Crystal & Space group & System & Functional & Remark & Result \\
\hline
Cr$_3$WMo$_2$C$_6$ & P3m1 & - & HSE & - & elastic constant C33 941.2 GPa; elastic constant C44 298.8 GPa; Poisson's ratio (Hill average) 0.218 \\
Zr$_2$Ag$_2$InSn$_3$ & Fmmm & - & PET-OMat-S (machine-learned potential) & - & transverse speed of sound in a polycrystal 1.818 km/s; elastic Debye temperature 218.4 K \\
Ta$_2$Se & P4/nmm & Mg atom occupying a Ta lattice site (MgTa) (13-fold site), 1/16 substitution & rVV10 & - & density of states within about 0.4 eV of the Fermi level 0.467 states/eV per atom \\
IrWO$_5$ & Pm & N atom occupying an O lattice site (NO) (next to 1 Ir and 1 W), 1/20 substitution & GGA-PBEsol & doubtful: it relaxed to a cell whose proportions differ from the given one's by over 8% & density of states within about 0.4 eV of the Fermi level 0.254 states/eV per atom \\
HfTa$_3$Mn$_2$Au$_{18}$ & I4mm & - & r²SCAN & - & density 17.10 g/cm³; mean distance to the nearest neighbour 2.899 Å; lattice constant a 5.865 Å; lattice constant c 24.71 Å; mean distance from Hf to its 12 nearest neighbours 2.934 Å; mean distance from Ta to its 12 nearest neighbours 2.922 Å \\
La$_4$SnPb$_3$O$_4$ & I4mm & - & GGA-PBEsol & - & bulk modulus 63 GPa \\
GeSeTe & C2/m & nanosheet, layer number N = 1 & vdW-DF3-opt2 & doubtful: it includes the strain energy of another functional's geometry & formation energy 0.00 eV/atom \\
Ta$_4$SnC$_2$As & P-6m2 & - & r²SCAN & - & density of states within about 0.4 eV of the Fermi level 0.373 states/eV per atom \\
Ge$_3$C$_2$ & I-4m2 & - & MVS & - & density of states within about 0.4 eV of the Fermi level 0.060 states/eV per atom \\
AgCdInSe$_3$ & Cm & (010) facet, 8.5-Å-thick slab & HSE12s & - & ionization potential 6.24 eV \\
Ba$_2$Sr$_8$Mg & P4/mmm & neutral Ba vacancy (VBa), 33-atom supercell, elemental reference states & r2SCAN+SOC & doubtful: it includes the strain energy of another functional's geometry & formation energy 1.14 eV \\
Ti$_2$In$_2$N & R-3m & - & LDA & - & density of states within about 0.2 eV of the Fermi level 0.577 states/eV per atom \\
CaRuFeP2 & I-4m2 & neutral Ru-on-P antisite, 25-atom cell & GGA-PBEsol & - & mean outward shift of the defect site's first shell of neighbours 0.035 Å; largest shift of a host atom 0.046 Å \\
chromium selenide bromide & P3m1 & neutral Se vacancy (VSe), cell size N$_{atoms}$ = 27 & optB86b-vdW+U & - & net spin moment of the cell 29 μB; largest spin moment on one atom 3.769 μB \\
δ-Y$_4$Zr$_3$O$_{12}$ & - & (10-11) facet, 9.6-Å-thick slab & HSE & - & electron affinity 1.24 eV \\
Ag3Cu & - & (110) film, about 8 Å thick ({100} on the underlying cubic axes), with Au for the outermost Ag & GGA-PBEsol & - & calculated band gap 0.00 eV \\
Ru2NiCuAl4 & I4mm & (100) surface, 6.0 Å film & r2SCAN+rVV10 & - & density of states within about 0.2 eV of the Fermi level 0.605 states/eV per atom \\
calcium pyrovanadate & C2/m & - & MS1 & - & electron effective mass 2.03 m_e \\
CrPtNi$_3$ & C2/m & (100) facet, 19.0-Å-thick slab & GGA-PBEsol & - & surface energy 2.39 J/m2 \\
Ta2WMn & Fm-3m & - & r²SCAN & - & density of states within about 0.2 eV of the Fermi level 0.656 states/eV per atom; mean Fermi velocity 4.671 10⁵ m/s \\
La$_2$Y$_2$O & P4/mmm & neutral Y on the La site (YLa), cell size N$_{atoms}$ = 30 & r2SCAN+rVV10 & - & density of states within about 0.4 eV of the Fermi level 0.946 states/eV per atom \\
thallous fluoride & Pbcm & nanosheet, layer number N = 1 & r2SCAN+rVV10 & - & mean distance to the nearest neighbour 2.422 Å; height between the outermost atoms 3.215 Å; lattice constant a 5.141 Å; lattice constant b 5.141 Å \\
Pt$_5$NiCu$_6$ & Immm & - & PET-OMat-S (machine-learned potential) & - & volume 13.4 Å³/atom \\
manganese gallium oxide & C2/m & (010) facet, 6.0-Å-thick slab & HISS & not the ground state; doubtful: it includes the strain energy of another functional's geometry & surface energy 0.96 J/m2 \\